PBEsol ΔSCF on HSE06 geometries gives a Si atom (bonded to 3 O at 1.62 to 1.64 Å and 1 Si at 2.57 Å; 1.3 Å from the defect's centre; 1.2 Å into the amorphous SiO2 from the interface) at an O vacancy (charge 0; 0.5 Å into the amorphous SiO2 from the interface) in a stack of SiO2 film on the Si(001) substrate (remark: atoms' shifts narrowly missed their lab check; one small model of the interface; the frozen core made Si's shifts 12% too large in test molecules; includes this model's interface dipole) a core-level Si 2p binding-energy shift (relative to the mean line inside the Si without the defect) of 2.57 eV, an initial-state part of the Si 2p shift (relative to the mean line inside the Si without the defect) of 1.52 eV and a final-state (screening) part of the Si 2p shift (relative to the mean line inside the Si without the defect) of 1.05 eV.